Simulation summary

Calculations on Zr3HfO8 (#115) (+2% biaxial strain in the (001) plane) with PBE (remark: doubtful) yield a hole eff. mass (directional harmonic avg.) of 1.384 m0. Calculations on TaPt2Si3 (#26) (on the lattice of VPt2Si3) with r²SCAN yield a computed Eg of 0.00 eV. With rVV10, we obtain for SnGe4STe4 (#160) a hole eff. mass (directional harmonic avg.) of 0.287 m0. Calculations on SnSi7C4Ge4 (#156) (+1.6% biaxial strain in the (0001) plane) with PET-OMat-S (machine-learned potential) yield a strain energy of 4.572 meV atom⁻¹ and a half-trace of the in-plane stress tensor (compression negative) of 2.807 GPa. With LDA, we obtain for TaWS2Se2 (#156) (-1.2% uniaxial strain along [1-100]) (remark: doubtful: the average over energy may be far from the value at the Fermi level itself, and can even change the other way) a DOS within ~0.4 eV of EF of 0.360 states/eV per atom. Calculations on V2O5 (#139) with PBEsol yield an E_form of -2.15 eV atom⁻¹. In the lab, V2O5 (Pmmn) shows a formation enthalpy of -373 kcal/mol (298 K). With PBEsol, we obtain for Ba2ZrTiO6 (P4mm) a mass density of 6.165 g/cm^3, a nearest-neighbor distance averaged over all atoms of 2.138 Å, a length of lattice vector a of 5.741 Å, a length of lattice vector c of 4.166 Å and a min. NN distance for Ti of 1.816 Å. Calculations on PbZnS2 (R-3m) with PBE (remark: doubtful: the gap is so narrow that the bands may be inverted) yield an effective mass of electrons of 0.21 m0. Calculations on Cu3Au-type Pt3In (+1.6% biaxial strain in the (111) plane) with PBEsol yield a computed Eg of 0.00 eV. When unstrained Pt3In (Cu3Au type, Pm-3m) is measured, the band gap is 0 eV (a metal, no gap). Calculations on a free-standing 2D crystal of NiCl2 (-1.2% biaxial strain in its plane) with PBE+U yield a largest single-site spin moment (m_max) of 1.692 Bohr magnetons, a strain energy of 2.064 meV atom⁻¹ and an average in-plane stress σ2D (+ tensile, − compressive) of -0.782 N/m. With HSE06, we obtain for HfSiC2 (#186) a computed Eg of 1.78 eV. With PBE, we obtain for Cd3Cu3P4 (P-42m) (at 8 GPa) a volume of 18.1 Å³ per atom. Calculations on NbCoAl2 (I-4m2) with MACE-MPA-0 (machine-learned potential) yield a B0 of 145 GPa. Calculations on AlScGaN3 (I4mm) with PET-OMAD-S (machine-learned potential) yield an elastic constant C44 of 184.7 GPa, a νH of 0.216, a polycrystalline longitudinal elastic wave velocity vl of 8.886 km s⁻¹, an isotropic aggregate VS of 5.345 km s⁻¹ and a Debye temperature from elastic wave velocities of 823.9 K. With vdW-DF2, we obtain for LaYRu6Sn4 (#191) an E_form of 0.03 eV atom⁻¹. With PBE+D3(BJ), we obtain for AuVO2 (R-3m) (spins alternating (0001) planes) a net magnetization of 0.00 μB/atom. Calculations on Ru8FePt7Bi8 (#225) with PBE yield an E_form of 0.21 eV atom⁻¹. Calculations on Cd2YNbO6 (#9) with PBE yield a volume of 15.4 Å³ per atom. With r²SCAN, we obtain for RbScHf2O6 (#38) (remark: doubtful) an effective mass of electrons of 2.01 m0. With RPBE, we obtain for a free-standing 2D crystal of WSeTe an electron affinity of 3.58 eV. With PBE, we obtain for InGa2PAs2 (Imm2) an effective mass of electrons of 0.04 m0. Calculations on tetragonal WO3 (#129) (-4.5% biaxial strain in the (110) plane, other dimensions held) with MACE-MPA-0 (machine-learned potential) (remark: doubtful) yield a strain energy of 108.9 meV atom⁻¹ and a half-trace of the in-plane stress tensor (compression negative) of -31.90 GPa. Calculations on YFe8Al4 (#139) with PBE yield a net magnetization of 1.18 μB/atom. Calculations on In3GaTe2Se2 (#22) (-2% uniaxial strain along [001]) with r²SCAN yield a computed Eg of 0.22 eV.